## rhombohedral Ag6Ba2SnZn [R-3m]
r2SCAN meta-GGA results
real part of the relative permittivity at 633 nm: -6.0
imaginary part of the dielectric constant at a wavelength of 633 nm: 13

## orthorhombic GaGeSrZn2 [Imm2]
r2SCAN meta-GGA results
real part of the relative permittivity at 633 nm: 10
imaginary part of the dielectric constant at a wavelength of 633 nm: 20

## tetragonal AlAu6Mg2 [P42/mnm]
r2SCAN meta-GGA results
real part of the relative permittivity at 633 nm: -22
imaginary part of the dielectric constant at a wavelength of 633 nm: 13

## PdAg [Pmmn]
r2SCAN meta-GGA results
real part of the relative permittivity at 633 nm: -6.0
imaginary part of the dielectric constant at a wavelength of 633 nm: 18

## tetragonal Ge2Ta2Ti [P4/mbm]
r2SCAN meta-GGA results
real part of the relative permittivity at 633 nm: -0.12
imaginary part of the dielectric constant at a wavelength of 633 nm: 23

## cubic B4CuPd12 [Im-3]
r2SCAN meta-GGA results
real part of the relative permittivity at 633 nm: -2.5
imaginary part of the dielectric constant at a wavelength of 633 nm: 21

## cubic InNiTiZn [F-43m]
r2SCAN meta-GGA results
real part of the relative permittivity at 633 nm: 6.3
imaginary part of the dielectric constant at a wavelength of 633 nm: 14

## tetragonal Ag2AlCaS4 [I-42m]
r2SCAN meta-GGA results
real part of the relative permittivity at 633 nm: 4.7
imaginary part of the dielectric constant at a wavelength of 633 nm: 1.2

## hexagonal Hf6In2Pt [P-62m]
r2SCAN meta-GGA results
real part of the relative permittivity at 633 nm: 4.2
imaginary part of the dielectric constant at a wavelength of 633 nm: 20

## hexagonal BGa2Mg3Ru3 [P-62m]
r2SCAN meta-GGA results
real part of the relative permittivity at 633 nm: 4.1
imaginary part of the dielectric constant at a wavelength of 633 nm: 18

## Y5Pd2Sn [I4/mcm]
r2SCAN meta-GGA results
real part of the relative permittivity at 633 nm: -3.3
imaginary part of the dielectric constant at a wavelength of 633 nm: 16

## rhombohedral Ca4N8Ta3Ti [R-3m]
r2SCAN meta-GGA results
real part of the relative permittivity at 633 nm: 5.5
imaginary part of the dielectric constant at a wavelength of 633 nm: 3.3

## orthorhombic GdZn2 [Imma]
r2SCAN meta-GGA results
real part of the relative permittivity at 633 nm: -6.2
imaginary part of the dielectric constant at a wavelength of 633 nm: 16

## Hf3IrAl3Ge2 [P-62m]
r2SCAN meta-GGA results
real part of the relative permittivity at 633 nm: 10
imaginary part of the dielectric constant at a wavelength of 633 nm: 27

## cubic Ir2NW3 [P4132]
r2SCAN meta-GGA results
real part of the relative permittivity at 633 nm: 9.2
imaginary part of the dielectric constant at a wavelength of 633 nm: 36

## monoclinic Au2NiZn2 [C2/m]
r2SCAN meta-GGA results
real part of the relative permittivity at 633 nm: -7.4
imaginary part of the dielectric constant at a wavelength of 633 nm: 21

## tetragonal Pt5SiTi [P4/mmm]
r2SCAN meta-GGA results
real part of the relative permittivity at 633 nm: 16
imaginary part of the dielectric constant at a wavelength of 633 nm: 32

## tetragonal Co2FeSi [P4/mmm]
r2SCAN meta-GGA results
real part of the relative permittivity at 633 nm: 9.4
imaginary part of the dielectric constant at a wavelength of 633 nm: 18

## TaHS [P-3m1]
r²SCAN+rVV10 results
real part of the relative permittivity at 633 nm: 13
imaginary part of the dielectric constant at a wavelength of 633 nm: 8.1

## SrPt2Bi2 [P21/m]
r²SCAN+rVV10 results
real part of the relative permittivity at 633 nm: -1.9
imaginary part of the dielectric constant at a wavelength of 633 nm: 12

## CeAg2In [Fm-3m]
r2SCAN meta-GGA results
real part of the relative permittivity at 633 nm: -5.3
imaginary part of the dielectric constant at a wavelength of 633 nm: 11

## tetragonal BaGeMg2Si [I4mm]
r2SCAN meta-GGA results
real part of the relative permittivity at 633 nm: 13
imaginary part of the dielectric constant at a wavelength of 633 nm: 18

## BaRhN [P42/mmc]
r2SCAN meta-GGA results
real part of the relative permittivity at 633 nm: 0.44
imaginary part of the dielectric constant at a wavelength of 633 nm: 4.7

## hexagonal BaHg4Sr [P6/mmm]
r2SCAN meta-GGA results
real part of the relative permittivity at 633 nm: -6.9
imaginary part of the dielectric constant at a wavelength of 633 nm: 12